Computed values

When Al₂SnOCl₆ (space group P2₁/c) is calculated with r2SCAN+rVV10, the zz component of the Sn electric-field-gradient tensor in its principal axis system is -12.0 ×10²¹ V/m², the EFG asymmetry (Sn) is 0.46, the zz component of the O electric-field-gradient tensor in its principal axis system is -4.65 ×10²¹ V/m², the EFG asymmetry (O) is 0.01, the abs(CQ) for O is 2.88 MHz and the frequency of the uppermost O NQR line is 0.864 MHz. When Cs2Th2S5 (space group Cmce) is calculated with r2SCAN+rVV10, the zz component of the Cs electric-field-gradient tensor in its principal axis system is -10.8 ×10²¹ V/m², the EFG asymmetry (Cs) is 0.48, the abs(CQ) for Cs is 0.899 MHz, the frequency of the uppermost Cs NQR line is 0.188 MHz, the zz component of the Th electric-field-gradient tensor in its principal axis system is -9.29 ×10²¹ V/m² and the EFG asymmetry (Th) is 0.26. When Ag₃TaSe₂S₂ (space group Cmm2) is calculated with r2SCAN+rVV10, the zz component of the S electric-field-gradient tensor in its principal axis system is -3.40 ×10²¹ V/m², the EFG asymmetry (S) is 0.02, the abs(CQ) for S is 5.71 MHz and the frequency of the uppermost S NQR line is 2.85 MHz. When Rb₃LiPu₂O₆ (space group C2/m) is calculated with r2SCAN+U, the zz component of the Li electric-field-gradient tensor in its principal axis system is 0.18 ×10²¹ V/m², the EFG asymmetry (Li) is 0.72, the abs(CQ) for Li is 0.174 MHz and the frequency of the uppermost Li NQR line is 0.094 MHz. When Ti2AgZn3 (space group P4/mmm) is calculated with r2SCAN meta-GGA, the zz component of the Ti electric-field-gradient tensor in its principal axis system is 1.35 ×10²¹ V/m², the EFG asymmetry (Ti) is 0.00, the abs(CQ) for Ti is 8.07 MHz, the frequency of the uppermost Ti NQR line is 1.73 MHz, the zz component of the Ag electric-field-gradient tensor in its principal axis system is 2.28 ×10²¹ V/m² and the EFG asymmetry (Ag) is 0.00. We ran r2SCAN+rVV10 on Tl₂ThSnS₄ (space group P2/m) and found that its zz component of the Th electric-field-gradient tensor in its principal axis system is 18.6 ×10²¹ V/m², its EFG asymmetry (Th) is 0.61, its abs(CQ) for Th is 1397 MHz, its frequency of the uppermost Th NQR line is 395 MHz, its zz component of the Sn electric-field-gradient tensor in its principal axis system is 2.70 ×10²¹ V/m² and its EFG asymmetry (Sn) is 0.42. We ran r2SCAN+rVV10 on Rb₂TlSbCl₆ (space group P2₁/c) and found that its zz component of the Sb electric-field-gradient tensor in its principal axis system is 1.00 ×10²¹ V/m², its EFG asymmetry (Sb) is 0.78, its abs(CQ) for Sb is 13.1 MHz and its frequency of the uppermost Sb NQR line is 3.60 MHz. When BaCoCm₂O₅ (space group Immm) is calculated with r2SCAN+U, the zz component of the Ba electric-field-gradient tensor in its principal axis system is -8.64 ×10²¹ V/m², the EFG asymmetry (Ba) is 0.65, the abs(CQ) for Ba is 49.3 MHz, the frequency of the uppermost Ba NQR line is 26.4 MHz, the zz component of the Co electric-field-gradient tensor in its principal axis system is 11.9 ×10²¹ V/m² and the EFG asymmetry (Co) is 0.36. When Ca3ZnO4 (space group Cmmm) is calculated with r2SCAN meta-GGA, the zz component of the Zn electric-field-gradient tensor in its principal axis system is 1.43 ×10²¹ V/m², the EFG asymmetry (Zn) is 0.96, the abs(CQ) for Zn is 4.22 MHz and the frequency of the uppermost Zn NQR line is 1.12 MHz. We ran r2SCAN+rVV10 on Pb2SeS (space group R-3m) and found that its zz component of the Pb electric-field-gradient tensor in its principal axis system is -0.116 ×10²¹ V/m², its EFG asymmetry (Pb) is 0.00, its zz component of the Se electric-field-gradient tensor in its principal axis system is 1.86 ×10²¹ V/m², its EFG asymmetry (Se) is 0.00, its zz component of the S electric-field-gradient tensor in its principal axis system is -0.81 ×10²¹ V/m² and its EFG asymmetry (S) is 0.00. When Rb₃Bi₂PuS₆ (space group C2/m) is calculated with r2SCAN+rVV10, the zz component of the Bi electric-field-gradient tensor in its principal axis system is -2.39 ×10²¹ V/m², the EFG asymmetry (Bi) is 0.01, the abs(CQ) for Bi is 24.3 MHz and the frequency of the uppermost Bi NQR line is 4.06 MHz. We ran r2SCAN+U on TlMo₃O₈ (space group C2/m) and found that its zz component of the Tl electric-field-gradient tensor in its principal axis system is -8.93 ×10²¹ V/m² and its EFG asymmetry (Tl) is 0.04. We ran r2SCAN+rVV10 on Ga₄HCl₆ (space group Pmn2₁) and found that its zz component of the H electric-field-gradient tensor in its principal axis system is 1.26 ×10²¹ V/m², its EFG asymmetry (H) is 0.01, its abs(CQ) for H is 0.087 MHz and its frequency of the uppermost H NQR line is 0.066 MHz. When Ba4O3F2 (space group C2/m) is calculated with r2SCAN meta-GGA, the zz component of the F electric-field-gradient tensor in its principal axis system is -0.40 ×10²¹ V/m² and the EFG asymmetry (F) is 0.83. When MnFePd₄Ga₂ (space group P4/mmm) is calculated with r2SCAN meta-GGA, the zz component of the Pd electric-field-gradient tensor in its principal axis system is 0.80 ×10²¹ V/m², the EFG asymmetry (Pd) is 0.65, the abs(CQ) for Pd is 12.7 MHz and the frequency of the uppermost Pd NQR line is 3.57 MHz. When YSc₅Au₆ (space group Immm) is calculated with r2SCAN meta-GGA, the zz component of the Y electric-field-gradient tensor in its principal axis system is -1.38 ×10²¹ V/m² and the EFG asymmetry (Y) is 0.03. We ran r2SCAN meta-GGA on TiFe₄Pt (space group F-43m) and found that its zz component of the Ti electric-field-gradient tensor in its principal axis system is 0.00 ×10²¹ V/m², its zz component of the Fe electric-field-gradient tensor in its principal axis system is -5.81 ×10²¹ V/m², its EFG asymmetry (Fe) is 0.00 and its zz component of the Pt electric-field-gradient tensor in its principal axis system is 0.00 ×10²¹ V/m². When IrGaB (space group Cmcm) is calculated with r2SCAN meta-GGA, the zz component of the Ga electric-field-gradient tensor in its principal axis system is -6.16 ×10²¹ V/m², the EFG asymmetry (Ga) is 0.16, the abs(CQ) for Ga is 25.5 MHz, the frequency of the uppermost Ga NQR line is 12.8 MHz, the zz component of the B electric-field-gradient tensor in its principal axis system is -1.11 ×10²¹ V/m² and the EFG asymmetry (B) is 0.27. When silver tantalate (space group R-3) is calculated with r2SCAN meta-GGA, the zz component of the Ag electric-field-gradient tensor in its principal axis system is -0.134 ×10²¹ V/m², the EFG asymmetry (Ag) is 0.00, the zz component of the Ta electric-field-gradient tensor in its principal axis system is 7.87 ×10²¹ V/m², the EFG asymmetry (Ta) is 0.00, the abs(CQ) for Ta is 603 MHz and the frequency of the uppermost Ta NQR line is 129 MHz. We ran r2SCAN meta-GGA on AgGa₂ (space group P-3m1) and found that its zz component of the Ag electric-field-gradient tensor in its principal axis system is -3.22 ×10²¹ V/m², its EFG asymmetry (Ag) is 0.01, its zz component of the Ga electric-field-gradient tensor in its principal axis system is -6.11 ×10²¹ V/m², its EFG asymmetry (Ga) is 0.00, its abs(CQ) for Ga is 25.3 MHz and its frequency of the uppermost Ga NQR line is 12.6 MHz. We ran r2SCAN meta-GGA on Na₂ZnB₆O₁₁ (space group C2/c) and found that its zz component of the Na electric-field-gradient tensor in its principal axis system is 0.92 ×10²¹ V/m², its EFG asymmetry (Na) is 0.64, its abs(CQ) for Na is 2.30 MHz, its frequency of the uppermost Na NQR line is 1.23 MHz, its zz component of the Zn electric-field-gradient tensor in its principal axis system is 17.7 ×10²¹ V/m² and its EFG asymmetry (Zn) is 0.20. When Cu₇Ag₂Au₂ (space group P-1) is calculated with r2SCAN meta-GGA, the zz component of the Ag electric-field-gradient tensor in its principal axis system is 2.31 ×10²¹ V/m² and the EFG asymmetry (Ag) is 0.50. We ran r2SCAN+rVV10 on Ba2AgO2Cl (space group R-3m) and found that its zz component of the Ag electric-field-gradient tensor in its principal axis system is -24.4 ×10²¹ V/m², its EFG asymmetry (Ag) is 0.00, its zz component of the Ba electric-field-gradient tensor in its principal axis system is 15.9 ×10²¹ V/m², its EFG asymmetry (Ba) is 0.00, its abs(CQ) for Ba is 90.9 MHz and its frequency of the uppermost Ba NQR line is 45.4 MHz. We ran r2SCAN+rVV10 on BaCeS₃ (space group Pnma) and found that its zz component of the Ba electric-field-gradient tensor in its principal axis system is -4.45 ×10²¹ V/m², its EFG asymmetry (Ba) is 0.06, its abs(CQ) for Ba is 25.4 MHz, its frequency of the uppermost Ba NQR line is 12.7 MHz, its zz component of the Ce electric-field-gradient tensor in its principal axis system is 1.74 ×10²¹ V/m² and its EFG asymmetry (Ce) is 0.82. We ran r2SCAN+rVV10 on CsTi3Bi5 (space group P6/mmm) and found that its zz component of the Cs electric-field-gradient tensor in its principal axis system is 2.13 ×10²¹ V/m², its EFG asymmetry (Cs) is 0.00, its abs(CQ) for Cs is 0.176 MHz, its frequency of the uppermost Cs NQR line is 0.038 MHz, its zz component of the Ti electric-field-gradient tensor in its principal axis system is -6.02 ×10²¹ V/m² and its EFG asymmetry (Ti) is 0.32. We ran r2SCAN meta-GGA on AgTaP₂O₆(P₂O₇) (space group P2₁2₁2₁) and found that its zz component of the Ag electric-field-gradient tensor in its principal axis system is -3.87 ×10²¹ V/m², its EFG asymmetry (Ag) is 0.52, its zz component of the Ta electric-field-gradient tensor in its principal axis system is -5.28 ×10²¹ V/m², its EFG asymmetry (Ta) is 0.37, its abs(CQ) for Ta is 405 MHz and its frequency of the uppermost Ta NQR line is 85.5 MHz. We ran r2SCAN meta-GGA on YCu₄P₂ (space group P4₂/mnm) and found that its zz component of the Y electric-field-gradient tensor in its principal axis system is -1.12 ×10²¹ V/m², its EFG asymmetry (Y) is 0.39, its zz component of the Cu electric-field-gradient tensor in its principal axis system is -0.23 ×10²¹ V/m², its EFG asymmetry (Cu) is 0.87, its abs(CQ) for Cu is 1.23 MHz and its frequency of the uppermost Cu NQR line is 0.686 MHz. When LaNiPdGa (space group R3m) is calculated with r2SCAN meta-GGA, the zz component of the Ga electric-field-gradient tensor in its principal axis system is 9.56 ×10²¹ V/m², the EFG asymmetry (Ga) is 0.00, the abs(CQ) for Ga is 39.5 MHz and the frequency of the uppermost Ga NQR line is 19.8 MHz. When SmCoGe (space group Pnma) is calculated with r2SCAN meta-GGA, the zz component of the Co electric-field-gradient tensor in its principal axis system is 4.37 ×10²¹ V/m², the EFG asymmetry (Co) is 0.45, the abs(CQ) for Co is 44.4 MHz, the frequency of the uppermost Co NQR line is 9.31 MHz, the zz component of the Ge electric-field-gradient tensor in its principal axis system is 2.82 ×10²¹ V/m² and the EFG asymmetry (Ge) is 0.53. When Cs₂SrV₂O₇ (space group C2/c) is calculated with r2SCAN meta-GGA, the zz component of the Cs electric-field-gradient tensor in its principal axis system is -4.66 ×10²¹ V/m², the EFG asymmetry (Cs) is 0.59, the abs(CQ) for Cs is 0.386 MHz, the frequency of the uppermost Cs NQR line is 0.080 MHz, the zz component of the Sr electric-field-gradient tensor in its principal axis system is 3.53 ×10²¹ V/m² and the EFG asymmetry (Sr) is 0.76. We ran r2SCAN+U on Pb3Mn3(TeO6)(PO4)2 (space group P321) and found that its zz component of the Pb electric-field-gradient tensor in its principal axis system is -36.0 ×10²¹ V/m², its EFG asymmetry (Pb) is 0.30, its zz component of the Mn electric-field-gradient tensor in its principal axis system is 5.03 ×10²¹ V/m², its EFG asymmetry (Mn) is 0.74, its abs(CQ) for Mn is 40.1 MHz and its frequency of the uppermost Mn NQR line is 11.1 MHz. We ran r2SCAN meta-GGA on Hf₂TiNi₃ (space group Pmmn) and found that its zz component of the Hf electric-field-gradient tensor in its principal axis system is 4.61 ×10²¹ V/m², its EFG asymmetry (Hf) is 0.03, its abs(CQ) for Hf is 375 MHz, its frequency of the uppermost Hf NQR line is 80.4 MHz, its zz component of the Ti electric-field-gradient tensor in its principal axis system is 2.17 ×10²¹ V/m² and its EFG asymmetry (Ti) is 0.58.